Computed values

According to DFT (HSE06), NiN<sub>2</sub>O<sub>2</sub>F<sub>4</sub> (Pnnm, orthorhombic) has a band gap of the HSE06 run from which G0W0 starts of 2.55 eV.